| Crystal | Symmetry | Theory | Magnetic moment [μB/atom] |
|---|---|---|---|
| BaCu<sub>2</sub>(PO<sub>4</sub>)<sub>2</sub>·H<sub>2</sub>O | P2<sub>1</sub>2<sub>1</sub>2<sub>1</sub> | r2SCAN+U | 0.00 |
| VCoRuPt | Pmmm | r2SCAN | 0.38 |
| VNiPd<sub>2</sub> | I4/mmm | r2SCAN | 0.00 |
| Ba<sub>5</sub>SrPd<sub>4</sub> | C2/m | r2SCAN | 0.06 |
| K<sub>6</sub>CoSe<sub>4</sub> | P6<sub>3</sub>mc | r2SCAN+rVV10 | 0.00 |
| La<sub>6</sub>RuBi<sub>2</sub> | P-62m | r2SCAN+rVV10 | 0.27 |
| ZnNpO4 | Cmmm | r2SCAN | 0.00 |
| Hf<sub>3</sub>MnFe<sub>8</sub> | R3m | r2SCAN | 1.59 |